[r2SCAN ΔSCF on r2SCAN+rVV10 geometries] (0001) surface of α-quartz (SiO2) with 9.7 geminal silanol groups per nm², C atom (in C12H33N4Zr; bonded to 3 H and C; C-C 1.52 Å; one of 3 alike) of reacted Zr(NEtMe)4 (turned into C12H33N4Zr (with H from the slab, on O)), coverage 0.70 per nm² (remark: not checked against measurements; other products may be lower): C 1s XPS binding-energy shift relative to C bonded to 3 H and C in gaseous tetrakis(ethylmethylamido)zirconium (TEMAZ) = -0.05 eV